Simulation summary

Formula, Theory, Number of 4s electrons per arsenic atom in filled states, Occupied As 4s band centre relative to the VBM [eV], Number of 4p electrons per arsenic atom in filled states, Occupied As 4p band centre relative to the VBM [eV], Number of 2p electrons per oxygen atom in filled states, Occupied O 2p band centre relative to the VBM [eV]
alluaudite-type AgMn3(H2AsO4)(AsO4)2, r²SCAN+U, 0.5, -10.17, 1.2, -6.26, 5.1, -4.15